Formula  Case  Theory  Remark  Result
surface decomposition of CH2N* to CH2* + N* on the Al termination of θ-CuAl2(001)  -  r2SCAN+rVV10//rev-vdW-DF2  not checked against measurements  ΔE_rxn (species adsorbed separately) -1.10 eV
a-Ta2O5 (4.7 OH/nm²)  reaction [C2H5O]* + MoCl5 → Cl* + [C2H5O]MoCl4 at a full inhibitor layer of ethanol (bound by EtOH + OH* → C2H5O* + H2O; 4.7 per nm²), less one molecule per cell,, 1.27 nm² surface unit cell  rev-vdW-DF2//r2SCAN+rVV10  not checked against measurements; one patch of a glass that a learned potential made; the separated products may be too high; the slab has a lower form  ΔE, separated reactants → separated products -0.30 eV
a-HfO2 (6.7 OH/nm²)  reaction O-H* + PH2(tBu) → O-PH(tBu)* + H2 (PH2(tBu) = (tert-butyl)phosphine), 1.19 nm² surface unit cell  HSE06-D3(BJ)//r2SCAN+rVV10  not checked against measurements; one patch of a glass that a learned potential made  ΔE, separated reactants → separated products, annealed surface -0.56 eV
W native oxide, modeled as a-WO3 with 4.1 OH/nm²  reaction O-H* + HfCl4 → O-HfCl3* + HCl at a full inhibitor layer of bis(dimethylamino)dimethylsilane (bound by SiMe2(NMe2)2 + 2 H* → SiC4H13N* + C2H7N; 2.0 per nm²), less one molecule per cell,, 1.46 nm² surface unit cell  HSE06-D3(BJ)//r2SCAN+rVV10  not checked against measurements; one patch of a glass that a learned potential made  energy change of reaction from isolated reactants to adsorbed products -2.34 eV; ΔE, separated reactants → separated products -1.87 eV
the reaction Zn(C2H5)(hfac)* → Zn(hfac)* + C2H5* on Ir(111)  hfac: hexafluoroacetylacetonate  optB88-vdW//rev-vdW-DF2  this method puts whole depositions too far uphill  ΔE_rxn (species adsorbed separately) -0.33 eV
cyclo[C(O)CH2CHCHCHCH2CH2CH]_ads → cyclo[C(O)CH2CHCHCHCHCH2CH]_ads + H_ads at the copper (111) surface  -  rev-vdW-DF2  not checked against measurements  ΔE_rxn (species adsorbed separately) 0.25 eV
H2O(ads) → OH(ads) + H(ads) on Mo(110) at a CH2CHCH2 precoverage of 2.7 nm⁻²  1.12 nm² surface supercell  r2SCAN+rVV10//rev-vdW-DF2  not checked against measurements  ΔE_rxn (species adsorbed separately) -1.55 eV
clean tungsten (110) surface  reaction Mo(cht)(CO)3 → Mo(cht)(CO)2* + CO* (Mo(cht)(CO)3 = tricarbonyl(cycloheptatriene)molybdenum) at a full inhibitor layer of trimethoxy(propyl)silane (bound by Si(nPr)(OMe)3 → SiC5H13O2* + CH2O* + ½ H2; 2.0 per nm²), 1.48 nm² surface unit cell  rev-vdW-DF2//r2SCAN+rVV10  not checked against measurements; the inhibitors move aside, over an unknown barrier  energy change of reaction from isolated reactants to adsorbed products -0.61 eV
amorphous SiOC (9 at.% C, no H, modeled as Si42C10O64)  reaction Si-C + NH3 → Si-NH2 + H-C of one molecule with one Si-C bond, at a 1.89 Å scissile bond chosen as representative, where the attacked silicon has 3 O and 1 C ligands and the leaving carbon binds 4 Si, its other bonds at 107°, 114° and 117° to this one  r2SCAN+rVV10  this method missed its lab check on reaction energies; the glass is a bond-switching model  ΔEr with respect to the isolated gas molecule and the empty glass host (exothermic if < 0) 1.63 eV
a-Al2O3 (7.2 OH/nm²)  reaction O-H* + MoCl5 → O-MoCl4* + HCl, 1.11 nm² surface unit cell  HSE06-D3(BJ)//r2SCAN+rVV10  not checked against measurements; one patch of a glass that a learned potential made; other bonds change too; the slab has a lower form  energy change of reaction from isolated reactants to adsorbed products -2.40 eV; ΔE, separated reactants → separated products -1.88 eV; by-product desorption energy 0.52 eV
the reaction PF3* → PF2* + F* on Co/Si-terminated CoSi(100)  -  optB88-vdW//rev-vdW-DF2  not checked against measurements  ΔE_rxn (species adsorbed separately) 0.25 eV
dissociation of adsorbed SiBr2CH3 into SiBrCH3* and Br* on Si-terminated Mo3Si(110)  -  rev-vdW-DF2  not checked against measurements  ΔE_rxn (species adsorbed separately) -0.01 eV
the reaction Pt(CH3)* + H* → Pt* + CH4* on Si-terminated PtSi(011) (axes b < a < c)  -  optB88-vdW//rev-vdW-DF2  this method puts whole depositions too far uphill  ΔE_rxn (species adsorbed separately) 0.50 eV
hydroxylated α-cristobalite SiO2(101) with 4.9 single silanols per nm²  reaction O-Hf(C5H5)(NMe2)2* + H → O-Hf(C5H5)(NMe2)* + HNMe2 (ligand's removal by a hydrogen atom; following O-H* + HfCp(NMe2)3 → O-Hf(C5H5)(NMe2)2* + HNMe2; the grafted Hf is bonded to one O of the surface), surface cell area 1.63 nm²  HSE06-D3(BJ)//r2SCAN+rVV10  not checked against measurements  ΔE_rxn from the separated reactants to the separated products, at the most favourable site found -0.26 eV
reaction TiCp(NH)* → TiCpN* + H* on N/Ti-terminated TiN(100)  -  r2SCAN+rVV10//rev-vdW-DF2  this method puts whole depositions too far uphill  ΔE_rxn (species adsorbed separately) 0.90 eV
bond scission of adsorbed CHCHCO that gives CCHCO* and H* on nickel (111)  -  RPBE//rev-vdW-DF2  not checked against measurements  ΔE_rxn (species adsorbed separately) 0.14 eV
otherwise H-terminated 4H-SiC(0001) with bilayer steps  reaction CH3* + H* → CH4(g) (recombinative desorption) at two neighbouring atoms of a step's edge (C-CH3 and C-H), surface cell area 2.62 nm²  ωB97M-V//r2SCAN+rVV10  not checked against measurements  ΔE_rxn (separated products) 3.46 eV
N2H4(ads) → NH2NH(ads) + H(ads) on Rh(111) at a NH precoverage of 7.9 nm⁻²  1.01 nm² surface supercell  rev-vdW-DF2  not checked against measurements; the layer rearranges into a higher form than its reference, and a lower one may exist  ΔE_rxn (species adsorbed separately) 0.73 eV
RhCl(PF3)2(ads) → RhCl(PF3)(ads) + PF3(ads) on mixed-terminated (Al/Rh) RhAl(110)  -  r2SCAN+rVV10//rev-vdW-DF2  this method puts whole depositions too far uphill  ΔE_rxn (species adsorbed separately) -1.07 eV
hydroxylated monoclinic ZrO2(-111) with 4.5 bridging OH nm⁻²  reaction O-H* + MoO2Cl2 → O-MoO2Cl* + HCl at a full inhibitor layer of trimethoxy(propyl)silane (bound by Si(nPr)(OMe)3 + H* → SiC5H13O2* + CH4O; 2.3 per nm²), 1.33 nm² surface unit cell  rev-vdW-DF2//r2SCAN+rVV10  not checked against measurements; other bonds change too  energy change of reaction from isolated reactants to adsorbed products 0.98 eV; ΔE, separated reactants → separated products 0.16 eV
the reaction Al(CH3)2Cl* + TiF4* → Al(CH3)2ClF* + TiF3* on Al-terminated γ-TiAl(110)  -  r2SCAN+rVV10//rev-vdW-DF2  this method puts whole depositions too far uphill; the energy of spin polarization is rev-vdW-DF2's; the slab's lower magnetic state isn't used  ΔE_rxn (species adsorbed separately) 0.65 eV
reaction RuCp2* → Ru(cyclo[CCHCHCHCH])(Cp)* + H* on Ru/Si-terminated CsCl-type RuSi(110)  -  rev-vdW-DF2  this method puts whole depositions too far uphill  ΔE_rxn (species adsorbed separately) -0.98 eV
formation of MoONCl* and Cl* from MoONCl2* on the Mo/N-terminated β-Mo2N(001) slab  -  RPBE//rev-vdW-DF2  this method puts whole depositions too far uphill  ΔE_rxn (species adsorbed separately) -0.10 eV
surface reaction Al(N(CH3)2)(CH3)(ads) → Al(N(CH3)2)(ads) + CH3(ads) on the Al termination of Al3Ti(110)  -  r2SCAN+rVV10//rev-vdW-DF2  this method puts whole depositions too far uphill  ΔE_rxn (species adsorbed separately) 1.08 eV
the reaction Al(CH3CH(CH2)CH3)F* → Al(CH3CH(CH2)CH3)* + F* on Al/Ni-terminated NiAl(110)  -  rev-vdW-DF2  this method puts whole depositions too far uphill  ΔE_rxn (species adsorbed separately) 0.79 eV
reaction SiF* → F* + Si* on Si-terminated MnP-type RhSi(011) (axes b < a < c)  -  rev-vdW-DF2  not checked against measurements  ΔE_rxn (species adsorbed separately) -0.32 eV
the reaction SiIOH* → SiOH* + I* on Si-terminated tetragonal MoSi2(112)  -  rev-vdW-DF2  not checked against measurements; the surface itself rearranges  ΔE_rxn (species adsorbed separately) -0.24 eV
dissociation of adsorbed cyclo[C(CH(CH3)2)CH2CH2CH(CH3)CHCH] into cyclo[C(CH(CH3)2)CH2CH2C(CH3)CHCH]* and H* on Ru(0001)  -  optB88-vdW//rev-vdW-DF2  not checked against measurements  ΔE_rxn (species adsorbed separately) -0.04 eV
reaction SiBr* → Br* + Si* on Si-terminated HfSi(210) (axes b < c < a)  -  RPBE//rev-vdW-DF2  not checked against measurements  ΔE_rxn (species adsorbed separately) -0.50 eV
SnO2 in the amorphous state  reaction Sn-O + HF → Sn-F + H-O of one molecule with one Sn-O bond, for one representative 2.25 Å Sn–O bond, attacked Sn coordinated by 6 O, leaving O by 3 Sn, at 106° and 118° to the breaking bond  rev-vdW-DF2 on r2SCAN+rVV10 geometries  the same calculation in r2SCAN+rVV10 missed its lab check on reaction energies; a learned potential made the glass; other bonds change too; the search is unsure in glasses with a metal; the molecule splits at another bond first  ΔEr with respect to the isolated gas molecule and the empty glass host (exothermic if < 0) 0.93 eV
C2H6* → C2H5* + H* on the Si-terminated C54-TiSi2(111) surface  -  r2SCAN+rVV10//rev-vdW-DF2  not checked against measurements  ΔE_rxn (species adsorbed separately) 0.05 eV
Cu2O(100) with 5.6 bridging OH per nm² (a model of copper's native oxide)  reaction HfCpCl3 → Hf(C5H5)Cl2* + Cl* (with one of the surface's OH pulled off it and onto the Hf, so that the unit has no bond to the surface; HfCpCl3 = trichloro(cyclopentadienyl)hafnium), 1.43 nm² cell  r2SCAN+rVV10  not checked against measurements; a product has no bond to the surface, and might desorb  energy change of reaction from isolated reactants to adsorbed products -1.41 eV